Computed values

We ran PBE0-D3(BJ)/SMD//B3LYP-D4 on the aqueous cleavage of the Ge-Ge bond of Ge(OGeH3)(GeH3)2-GeH3 (a cluster model of germanium under its native oxide) by F⁻ (explicit solvation by 3 extra waters, 1 molar etchant, direct channel, not via an adduct) (remark: this method missed its lab check) and found that its Gibbs energy of the reactant complex relative to the separated reactants (25 °C) is 28.8 kJ/mol, its Gibbs energy of the intermediate relative to the separated reactants (with the bond broken and a new group on the center, 25 °C) is 119.6 kJ/mol, its Gibbs energy of the second transition state relative to the separated reactants (Ge-O forms and H transfer, 25 °C) is 143.4 kJ/mol and its Gibbs energy of the product complex relative to the separated reactants (25 °C) is 69.1 kJ/mol. We ran ωB97M-V/SMD//B3LYP-D4 on the SiF3-SiH2SiH3 + CH3CO3H reaction (aqueous Si-Si oxidation, cluster model of Si) (with 3 extra water molecules treated explicitly, 1 mol L⁻¹ etchant, oxidation via a multistep mechanism) (remark: this method missed its lab check) and found that its Gibbs energy of the reactant complex relative to the separated reactants (25 °C) is 23.8 kJ/mol, its Gibbs energy of the first transition state relative to the separated reactants (Si-O forms and H transfer, 25 °C) is 31.4 kJ/mol, its Gibbs energy of the intermediate relative to the separated reactants (adduct, 25 °C) is 25.4 kJ/mol, its Gibbs energy of the second transition state relative to the separated reactants (2 Si-O bonds form, Si-Si breaks and O-O breaks, 25 °C) is 47.3 kJ/mol and its Gibbs energy of the product complex relative to the separated reactants (25 °C) is -519.9 kJ/mol. We ran r²SCAN-D4/SMD//B3LYP-D4 on aqueous cleavage of the Hf-O bond in Hf(OH)3-OY(OH)2(H2O) (cluster model of doped or mixed HfO2) by HF with H3O⁺ (via initial addition of the incoming ligand to the metal, 1 M etchant as a preformed complex, 3 added explicit waters) (remark: this method missed its lab check; includes the metal's uptake of water; the metal may hold too few waters; forms with a further bridge, which can be much lower, were left out) and found that its Gibbs energy of the reactant complex relative to the separated reactants (25 °C) is -198.1 kJ/mol and its Gibbs energy of the product complex relative to the separated reactants (25 °C) is -198.4 kJ/mol. When the aqueous cleavage of the Si-Ge bond of Si(OH)2-Ge on an edge of a ten-atom cage cut from silicon and capped with H, as on a (100) face, with Si elsewhere (a cluster model of SiGe) by F⁻ (3 further explicit waters, etchant at 1 mol/L, associative path) is calculated with PBE0-D3(BJ)/SMD//B3LYP-D4 (remark: this method missed its lab check), the Gibbs energy of the reactant complex relative to the separated reactants (25 °C) is 6.6 kJ/mol, the Gibbs energy of the first transition state relative to the separated reactants (Si-F forms, 25 °C) is 41.9 kJ/mol, the Gibbs energy of the first intermediate relative to the separated reactants (adduct, 25 °C) is 16.6 kJ/mol, the Gibbs energy of the second transition state relative to the separated reactants (Si-Ge breaks, 25 °C) is 17.6 kJ/mol, the Gibbs energy of the second intermediate relative to the separated reactants (with the bond broken and a new group on the center, 25 °C) is -3.7 kJ/mol and the Gibbs energy of the third transition state relative to the separated reactants (H transfer, 25 °C) is 13.2 kJ/mol. When the neutral hydrolysis of the B–O bond of the borosilicate glass model cluster B(OH)2–OSi(OH)3 in water (microsolvated by 2 additional waters, in pure water, associative channel) is calculated with ωB97M-V/SMD//B3LYP-D4 (remark: this method missed its lab check), the Gibbs energy of the reactant complex relative to the separated reactants (25 °C) is 11.5 kJ/mol, the Gibbs energy of the first transition state relative to the separated reactants (B-O forms, 25 °C) is 41.0 kJ/mol, the Gibbs energy of the first intermediate relative to the separated reactants (adduct, 25 °C) is 40.1 kJ/mol, the Gibbs energy of the second transition state relative to the separated reactants (3 H transfers, 25 °C) is 72.2 kJ/mol, the Gibbs energy of the second intermediate relative to the separated reactants (adduct, 25 °C) is 59.4 kJ/mol and the Gibbs energy of the third intermediate relative to the separated reactants (adduct, 25 °C) is 72.2 kJ/mol. When the aqueous oxidation of the Si-H bond of SiH3-H by H2O2 with HF (3 further explicit waters, etchant at 1 mol/L, its parts already together, one-step oxidation) is calculated with DLPNO-CCSD(T)/CBS//B3LYP-D4 plus ωB97M-V/SMD solvation (remark: this method missed its lab check), the Gibbs energy of the reactant complex relative to the separated reactants (25 °C) is 25.0 kJ/mol, the Gibbs energy of the transition state relative to the separated reactants (Si-O forms, H-O forms, Si-H breaks, O-O breaks and 4 H transfers, 25 °C) is 142.1 kJ/mol and the Gibbs energy of the product complex relative to the separated reactants (25 °C) is -412.8 kJ/mol. When the aqueous cleavage of the Zn-O bond of Zn(OH)(H2O)2-OSn(OH)3 (a cluster model of an oxide of In, Ga, Zn or Sn, such as IGZO or ITO) by H2O2 (keeping its O-O bond) (explicit solvation by 3 further H2O, 1 mol dm⁻³ etchant, mechanism in which the metal first coordinates the new ligand) is calculated with LC-ωPBE-D3(BJ)/SMD//B3LYP-D4 (remark: this method missed its lab check; includes the metal's uptake of water; the metal may hold too few waters; forms with a further bridge, which can be much lower, were left out), the Gibbs energy of the reactant complex relative to the separated reactants (25 °C) is -97.4 kJ/mol, the Gibbs energy of the first transition state relative to the separated reactants (Zn-O forms, 25 °C) is -81.1 kJ/mol, the Gibbs energy of the first intermediate relative to the separated reactants (with the bond whole and a new group other than water on the metal, 25 °C) is -83.1 kJ/mol, the Gibbs energy of the second intermediate relative to the separated reactants (with the bond whole and a new group other than water on the metal, 25 °C) is -86.0 kJ/mol, the Gibbs energy of the third transition state relative to the separated reactants (Zn-O breaks, 25 °C) is -55.6 kJ/mol and the Gibbs energy of the product complex relative to the separated reactants (25 °C) is -68.0 kJ/mol. When the wet-etch step in which H3PO4 in water breaks the Si-O bond of the SiO2 cluster model SiF3-OSiH3 (2 extra explicit H2O, [etchant] = 1 M, associative pathway) is calculated with LC-ωPBE-D3(BJ)/SMD//B3LYP-D4 (remark: this method missed its lab check), the Gibbs energy of the reactant complex relative to the separated reactants (25 °C) is 24.9 kJ/mol, the Gibbs energy of the first intermediate relative to the separated reactants (adduct, 25 °C) is 8.6 kJ/mol, the Gibbs energy of the second transition state relative to the separated reactants (Si-O forms, 25 °C) is 41.5 kJ/mol, the Gibbs energy of the second intermediate relative to the separated reactants (adduct, 25 °C) is 18.2 kJ/mol, the Gibbs energy of the third intermediate relative to the separated reactants (adduct, 25 °C) is 19.7 kJ/mol and the Gibbs energy of the fourth transition state relative to the separated reactants (H transfer, 25 °C) is 35.3 kJ/mol. We ran r²SCAN-D4/SMD//B3LYP-D4 on the aqueous cleavage of the Si-C bond of SiF3-CH=CH2 (a cluster model of a low-k film, as made or after a plasma) by HF (3 extra explicit H2O, [etchant] = 1 M, associative pathway) (remark: this method missed its lab check) and found that its Gibbs energy of the reactant complex relative to the separated reactants (25 °C) is 31.6 kJ/mol, its Gibbs energy of the intermediate relative to the separated reactants (adduct, 25 °C) is 9.6 kJ/mol, its Gibbs energy of the second transition state relative to the separated reactants (Si-C breaks and 2 H transfers, 25 °C) is 86.1 kJ/mol and its Gibbs energy of the product complex relative to the separated reactants (25 °C) is -82.4 kJ/mol. When the reaction SiH2(NH2)-SiH3 + HF2⁻ in water that cleaves the Si-Si bond (cluster model of Si-rich nitride) (3 extra explicit H2O, [etchant] = 1 M, associative pathway) is calculated with ωB97M-V/SMD//B3LYP-D4 (remark: this method missed its lab check), the Gibbs energy of the reactant complex relative to the separated reactants (25 °C) is 31.7 kJ/mol, the Gibbs energy of the first transition state relative to the separated reactants (Si-F forms, 25 °C) is 40.0 kJ/mol, the Gibbs energy of the first intermediate relative to the separated reactants (adduct, 25 °C) is -21.3 kJ/mol, the Gibbs energy of the second transition state relative to the separated reactants (Si-F forms, 25 °C) is 3.5 kJ/mol, the Gibbs energy of the second intermediate relative to the separated reactants (adduct, 25 °C) is -19.8 kJ/mol and the Gibbs energy of the third transition state relative to the separated reactants (Si-Si breaks, 25 °C) is 8.0 kJ/mol. We ran PBE0-D3(BJ)/SMD//B3LYP-D4 on the aqueous cleavage of the Si-N bond of Si(CH3)2(NH2)-NHSiH3 (a cluster model of SiCN) by H2F3⁻ (3 further explicit waters, etchant at 1 mol/L, associative path) (remark: this method missed its lab check) and found that its Gibbs energy of the reactant complex relative to the separated reactants (25 °C) is -9.6 kJ/mol, its Gibbs energy of the first transition state relative to the separated reactants (Si-F forms and H transfer, 25 °C) is 24.2 kJ/mol, its Gibbs energy of the first intermediate relative to the separated reactants (adduct, 25 °C) is -14.5 kJ/mol, its Gibbs energy of the second transition state relative to the separated reactants (H transfer, 25 °C) is 15.5 kJ/mol, its Gibbs energy of the second intermediate relative to the separated reactants (adduct, 25 °C) is -4.8 kJ/mol and its Gibbs energy of the third transition state relative to the separated reactants (Si-F forms, 25 °C) is 34.5 kJ/mol. When the aqueous-phase reaction of F⁻ with Si(SiH3)(OH)2-SiH3 (Si cluster model) that breaks the Si-Si bond (+1 explicit H2O, [etchant] = 1 M, associative route) is calculated with r²SCAN-D4/SMD//B3LYP-D4 (remark: this method missed its lab check; with so few waters the separated reactants lie too high, so the etchant seems too reactive), the Gibbs energy of the reactant complex relative to the separated reactants (25 °C) is -24.0 kJ/mol, the Gibbs energy of the first transition state relative to the separated reactants (Si-F forms, 25 °C) is 0.3 kJ/mol, the Gibbs energy of the first intermediate relative to the separated reactants (adduct, 25 °C) is -13.8 kJ/mol, the Gibbs energy of the second transition state relative to the separated reactants (Si-Si breaks, 25 °C) is -7.9 kJ/mol, the Gibbs energy of the second intermediate relative to the separated reactants (with the bond broken and a new group on the center, 25 °C) is -22.2 kJ/mol and the Gibbs energy of the third transition state relative to the separated reactants (H transfer, 25 °C) is -23.9 kJ/mol.